r²SCAN+rVV10 predicts that a sheet of α-SnO [P4/nmm] (4 layers) has a mean nearest-neighbour (NN) spacing of 2.221 Å, a distance between the outermost atomic planes of 16.77 Å and an average interlayer spacing of 4.813 Å.
DFT-LDA gives the cristobalite SiO2(101) surface [P41212, #92] (8.0-Å-thick slab) an E_surf of 1.03 J m-2. Experimentally, SiO2 (phase not stated) has a mean surface energy of 0.307 J/m² (silica).